Task: estimate the r2SCAN meta-GGA result for an H atom (neighbours Zn at 1.79 Å (which has 4 O), In at 2.43 Å (5 O); nearest O at 2.14 and 2.25 Å) with the most spin in its sphere at interstitial H (charge 0; as H on metal; nearest metals Zn at 1.8 Å, In at 2.4 Å, Zn at 2.5 Å, In at 2.9 Å and Ga at 3.2 Å) in InGaZnO₄ in a low-density amorphous state at 5.53 g/cm³ (remark: a learned potential made the glass; this form is never the stable one in HSE06).
Answer: A_iso(¹H) 1009 MHz, ¹H HFCC (smallest-magnitude principal component) 1004 MHz, ¹H hyperfine coupling tensor principal component (intermediate in magnitude) 1010 MHz and largest-magnitude principal value of the ¹H hyperfine tensor 1013 MHz

Task: estimate the PBEsol on HSE06 geometries result for a pair made of interstitial oxygen and interstitial oxygen in beta-gallium oxide (space group C2/m) (charge +1, spin 1/2, about C1 symmetry, nucleus: Ga with 6 O at 1.92 to 2.08 Å, 2.94 Å from the atom with the most spin) (remark: this charge is never the stable one).
Answer: ⁶⁹Ga quadrupole coupling constant -11.6 MHz and spin density integrated over the atom's Voronoi cell -0.002 electrons

Task: estimate the r2SCAN+rVV10 result for a single H adatom on the Ir(111) surface.
Answer: shortest interatomic distance to Ir at the equilibrium adsorption site (lowest in energy) 1.59 angstrom, adatom height at the lowest-energy site, relative to the outermost atom of the clean surface 1.67 angstrom, Bader charge at the most stable site -0.06 e and magnitude of the adatom's Hirshfeld magnetic moment (spin only) at the lowest-energy site 0.00 μ_B

Q: What does harmonic transition-state theory on rev-vdW-DF2 give for the reaction (Cp)* → CHCHCHCHCH* on Ni/Si-terminated NiSi(111) (remark: this method missed its lab check on barriers)?
A: The 200 °C forward rate constant, log10(k/s⁻¹) is -3.4, the 300 °C forward rate constant, log10(k/s⁻¹) is -0.5, the 400 °C forward rate constant, log10(k/s⁻¹) is 1.6 and the log10 of the reverse rate constant in s⁻¹ at 300 °C is 3.0.

Q: What does r2SCAN meta-GGA give for Si on C's site next to interstitial O in 4H-SiC (space group P63mc) (4H polytype, charge -2, Cs symmetry)?
A: The average distance between the defect O atom and 2 neighboring Si atoms is 1.743 angstrom and the net integrated spin magnetization is 0 μ_B.

Q: What does r2SCAN on HSE06 geometries give for the iron interstitial in alpha-alumina (space group R3̄c) (charge +3, spin 1/2, about Ci symmetry, nucleus: Al with 6 O at 1.80 to 1.97 Å and 1 Fe at 2.27 Å, 2.27 Å from the atom with the most spin, mean of 2 alike)?
A: The ²⁷Al CQ is -1.74 MHz and the spin density integrated over the atom's Voronoi cell is -0.002 electrons.

Q: What does ωB97M-V//r2SCAN+rVV10 give for the reaction Zr(acac)2* + 2 F* → Zr vacancy + ZrF2(acac)2(g) at a top Zr atom (originally bonded to 6 F) on ZrF₄ in amorphous form (1.39 nm² surface cell) (remark: not checked against measurements; a state may be metastable; crowded by its periodic images; one site of one small amorphous model)?
A: The energy change on desorption of the etch product is 3.81 eV.

Q: What does B3LYP-D4/C-PCM give for the first transition state in the aqueous cleavage of the Si-O bond of Si(CH3)3-OSiH3 (a cluster model of a low-k organosilicate) by water (helped by H2SO4) (3 further explicit waters, etchant at 1 mol/L, its parts already together, associative path; at this point: Si-O forms and H transfer)?
A: The length of the Si–O bond to the leaving group is 1.894 angstrom, the magnitude of the imaginary vibrational frequency is 104 cm⁻¹, the incipient Si–O bond length is 2.339 angstrom and the forming bond–leaving group bond angle is 177 degrees.

Q: What does PBEsol at r2SCAN's lattice give for a pair made of the fluorine interstitial and substitutional carbon in silicon-I (charge -1, Cs but nearly C2v symmetry, local vibrational mode: the highest of 3)?
A: The harmonic vibrational frequency (64-site supercell, single k-point) is 641 cm⁻¹.

Q: What does PBEsol on r2SCAN geometries give for W_Ta in a-Ir₄₅Ta₅₅ (average over sites) (remark: not checked against measurements; a learned potential made the glass; only 2 sites gave a value; sites were chosen for an easy hop of the host's atom)?
A: The solute–vacancy binding energy for an adjacent Ta vacancy (positive = attraction) is -0.53 eV and the hopping barrier to a neighbouring vacant Ta site is 0.92 eV.

Q: What does r2SCAN+rVV10 give for the reaction N-H* + SiMe3(NHSiMe3) → N-SiMe2(NHSiMe3)* + CH4 (first ligand exchange) on β-Si3N4(0001) with 6.0 NH2 and 6.0 NH per nm² (1.50 nm² cell)?
A: The theoretical pre-reaction bandgap of the thin slab with surface states included is 3.70 eV, the theoretical electronic gap of the thin slab model with its surface states in the TS structure is 3.57 eV and the theoretical energy gap of the reacted thin slab including surface states once any gaseous product has left is 3.83 eV.

Task: estimate the r2SCAN+rVV10 result for Y-substituted wurtzite Al₀.₈₃Sc₀.₁₇N (12.5% cation-site substitution) (zero stress, one Al₃₄Sc₈Y₆N₄₈ special quasirandom structure (SQS), single-domain).
Answer: clamped-ion e33 -0.50 C/m2, relaxed-ion minus clamped-ion piezoelectric constant e33 2.77 C/m2 and C33 (clamped-ion) 371 GPa

Q: What does r2SCAN meta-GGA give for a Zn atom (bonded to 5 O; 3.76 Å from the defect) at an O vacancy holding two H (charge +2; as one H on metal and a hydroxyl; the missing O was bonded to 4 In; nearest metals In at 2.0 Å, In at 2.1 Å, In at 2.4 Å, In at 2.6 Å and In at 3.5 Å) in a-In-Zn-O (cation ratio In:Zn = 1:1) (remark: not checked against measurements; a learned potential made the glass; without the cell's charged background, about 0.2 eV higher per unit of positive charge; with the core hole its sign may differ)?
A: The Zn 1s binding energy shift in the initial-state approximation, relative to the Zn mean in the pristine film is 0.22 eV and the initial-state contribution to the Zn 1s binding energy shift, referenced to the same atom with no defect present is 0.24 eV.

Task: estimate the HSE06 on r2SCAN+rVV10 geometries result for antipolar orthorhombic (Pbca) HfO2 with Sc on 6.25% of the cation sites and Ta on 6.25% of the cation sites (stress-free, one quasi-random Hf28Sc2Ta2O64 cell) (remark: not checked against measurements).
Answer: top of the occupied states relative to that of the polar Pca2_1 phase, anion-aligned -0.13 eV and conduction band edge relative to that of the polar Pca21 phase, with levels aligned at the anions -0.12 eV

Q: What does transition-state theory on r2SCAN+rVV10 give for the reaction MoOF4 → MoOF3* + F* on amorphous HfO2 with 6.7 OH per nm² (1.19 nm² cell, gas at 10 Pa) (remark: this method missed its lab check on sticking probabilities; a higher saddle may lie on the way; one patch of a glass that a learned potential made; other bonds change too)?
A: The log10(k_rev/s⁻¹) at 250 °C is 5.7.

Task: estimate the ωB97M-V/C-PCM//B3LYP-D4 result for H₂SO₄-mediated Si–O bond scission in the SiO₂ model cluster SiF₃-OSiH₃ in water (with 3 extra water molecules treated explicitly, 1 mol L⁻¹ preassembled etchant, via an associative pathway) (remark: this method missed its lab check; in ωB97M-V/SMD it lies below a neighboring minimum, so is no barrier from that side).
Answer: ΔG‡(TS1) vs. separated reactants (Si–O formation, 25 °C) 39.7 kJ/mol and Gibbs energy ΔG of transition state 2 (transfer of hydrogen) relative to the infinitely separated reactants at 25 °C 63.6 kJ/mol

Task: estimate the LAK ΔSCF on r2SCAN geometries result for an In atom (with a share of the trapped electrons; neighbours O at 2.05, 2.24, 2.27 and 2.31 Å; nearest metal In at 3.12 Å; 1.84 Å from the defect) at an O vacancy (charge 0; the missing O was bonded to 3 In and 1 Zn; nearest metals In at 1.8 Å, Zn at 2.4 Å, In at 2.6 Å, In at 2.7 Å and In at 3.0 Å) in amorphous In-Zn oxide (In:Zn = 5:1) (remark: not checked against measurements; a learned potential made the glass; it may ionize in a larger cell).
Answer: core-electron binding energy shift ΔCEBE of In 3d from the In mean in the defect-free film -0.52 eV

Task: estimate the r2SCAN meta-GGA result for N bound to a monovacancy in niobium (Nb) (space group Im3̄m) (equilibrium vacancies, 1 bar NH₃ + 1 bar H₂, compound formation excluded) (remark: not checked against measurements).
Answer: log₁₀ solubility of N (N/host atomic ratio) at 100 °C -2.3

Q: What does r2SCAN+rVV10//rev-vdW-DF2 give for Si3H8 adsorbed on Si/Ti-terminated Ti5Si3(0001) (remark: the same calculation in rev-vdW-DF2 missed its lab check; run without spin, with rev-vdW-DF2's change with spin added; the program warned about an electronic state)?
A: The chemisorption or physisorption energy (negative if bound) is -2.74 eV and the formation energy ΔEf with respect to gaseous SiH₄ and H₂ is -2.56 eV.

Task: estimate the r2SCAN on r2SCAN+rVV10 geometries result for a surface Al atom (bonded to 8 Al, and to O of the adsorbate; 0.2 Å above the adsorbate-free surface's top heavy atom) beside the adsorbed product of the step MoO2Cl2 → MoO2Cl* + Cl* on bare Al(111) (coverage 0.91 per nm²) (remark: not fully relaxed in its magnetic state; the product may have lower forms).
Answer: Bader charge on Al in the ground state 0.97 e and Q_Bader of Al (final state, incl. core-hole charge) -0.24 e

Q: What does scalar-relativistic LDA give for an isolated pair of neutral As and Cs atoms (lowest electronic state found, spin-unrestricted) (remark: unlike r2SCAN's)?
A: The twice the total spin projection (2S_z) at 0.3 Å is 0.00 and the twice the total spin projection (2S_z) at 0.45 Å is 2.

Q: What does B3LYP-D4/C-PCM with no outer waters give for the aqueous [Fe(C₇H₆N₂)(OH)(H₂O)₄]²⁺ ion (octahedral, sextet, ligand bound by 1 ring N, protonated at ring N; ligand, in any protonation state: benzimidazole)?
A: The maximum harmonic frequency ω_max is 3816 cm⁻¹.

Task: estimate the rev-vdW-DF2 result for *CH₂N → *CH₂ + *N on NbSi₂(101̄2) (Si-terminated) (remark: not checked against measurements; the surface itself rearranges).
Answer: surface reaction energy ΔE, each adsorbate in its own cell -0.47 eV

Task: estimate the r2SCAN+rVV10 result for the reaction Si-N + CH3OH → Si-OCH3 + H-N of one molecule with one Si-N bond in amorphous hydrogenated silicon nitride (SiN:H) with 20 atomic percent hydrogen (simulation cell Si₄₄N₆₂H₂₆) (at one 1.74 Å bond picked as typical, with the attacked Si bonded to 1 H and 3 N, and the leaving N to 3 Si at angles of 111° and 126° to the bond, at the transition state) (remark: the glass is a bond-switching model; the attacked bond doesn't fully break).
Answer: partial-Hessian imaginary frequency (remaining host atoms fixed) 891 cm⁻¹, interatomic distance from the attacked Si center to the leaving-group N 1.82 angstrom, distance between the attacked Si and the O of the molecule 2.23 angstrom, separation between the incoming molecule's O and the transferred H 1.27 angstrom and N···H distance (leaving atom to transferred atom) 1.20 angstrom

Q: What does r2SCAN meta-GGA give for a pair made of fluorine replacing nitrogen and boron replacing gallium in hexagonal gallium nitride (charge +2, Cs symmetry, local vibrational mode: the 9th highest of 9, in a phonon gap) (remark: its lab check passed, but had no case like this)?
A: The change in harmonic wavenumber when the defect's boron-11 atom is replaced by boron-10 is 3.7 cm⁻¹.

Task: estimate the r2SCAN meta-GGA result for an O atom (bonded to 4 In; 3.41 Å from the defect) at an O vacancy (charge 0; the missing O was bonded to 3 In; nearest metals In at 1.7 Å, In at 2.0 Å, In at 2.1 Å, In at 3.7 Å and In at 3.7 Å) in a-In-Ga-O (cation ratio In:Ga = 3:1) (remark: not checked against measurements; a learned potential made the glass; the structure isn't a minimum in HSE06; it may ionize in a larger cell; with the core hole its sign may differ).
Answer: O 1s binding energy shift in the initial-state approximation, relative to the O mean in the pristine film 0.21 eV and initial-state contribution to the O 1s binding energy shift, referenced to the same atom with no defect present 0.06 eV

Q: What does harmonic transition-state theory on r2SCAN+rVV10//rev-vdW-DF2 give for the reaction RuO2* → RuO* + O* on Al-terminated RuAl(100) precovered with 20.5 O per nm² (surface cell area 1.07 nm²) (remark: the same calculation in rev-vdW-DF2 missed its lab check on clean surfaces' barriers; the layer has a lower arrangement that the search missed; the surface itself rearranges; the layer rearranges into a higher form than its reference, and a lower one may exist; may include a further rebuilding of the surface; no saddle, and the path may rise further)?
A: The log10 of the reactive sticking coefficient at 300 °C, neglecting site blocking by the layer is -1.9.

Task: estimate the transition-state theory on r2SCAN+rVV10 result for the reaction [C4H10O3P]H* + MoCl5 → [C4H10O3P]MoCl4* + HCl at a full inhibitor layer of butylphosphonic acid (bound by BuPO3H2 → PC4H10O3* + ½ H2; 5.4 per nm²) on clean (110) facet of W (cell footprint 1.48 nm², gas pressure set to 10 Pa) (remark: not checked against measurements; each molecule is taken to wait as the bound ion; from a constrained structure, not a true saddle; with estimated vibrations).
Answer: base-10 logarithm of the reactive sticking coefficient, 400 °C -8.9

Q: What does PBE0-D3(BJ)//ωB97X-D3(BJ) give for gaseous Co(PF3)2⁻ (singlet, anion of: bis(trifluorophosphine)cobalt) (remark: a ground state's spin is unsure)?
A: The electronic energy difference (triplet minus singlet) is 0.11 eV.

Task: estimate the transition-state theory on RPBE//r2SCAN+rVV10 result for the etch step *PtBr + *Br → PtBr2(g) (the Pt is an adatom, and takes Br from the terrace) on Pt(111) + 0.9 Br nm⁻² (terrace) (1.07 nm² surface cell) (remark: not checked against measurements; a higher saddle may lie on the way; its electronic state is in doubt; the products lie above the transition state).
Answer: log10(k/s⁻¹) for barrier crossing at 25 °C 10.7, log10(k/s⁻¹) for barrier crossing at 250 °C 11.6 and log10(k/s⁻¹) for barrier crossing at 600 °C 12.0

Q: What does transition-state theory on rev-vdW-DF2//r2SCAN+rVV10 give for the reaction O-H* + InMe3 → O-InMe2* + CH4 (first ligand exchange) on α-cristobalite SiO2(101) with 4.9 single silanols per nm² (1.63 nm² cell) (remark: r2SCAN+rVV10 missed its lab check on barriers)?
A: The log10 of the surface reaction rate constant in s⁻¹, starting from the adsorbed state, at 300 °C is 8.0 and the log10 of the surface reaction rate constant in s⁻¹, starting from the adsorbed state, at 400 °C is 8.6.

Task: estimate the r2SCAN+SOC + Boltzmann transport with a constant mean free path result for LaNiAsO (space group P4/nmm) (geometry optimized at the r²SCAN level) (remark: not checked against measurements).
Answer: transverse ordinary magnetoresistance Δρ/ρ0 (three-axis mean, B × mean free path = 100 T·nm) 0.53 %, transverse ordinary magnetoresistance Δρ/ρ0 (three-axis mean, B × mean free path = 1000 T·nm) 30 %, longitudinal orbital MR (three-axis average, field × mean free path = 100 T nm) 0.20 % and longitudinal orbital MR (three-axis average, field × mean free path = 1000 T nm) 5.9 %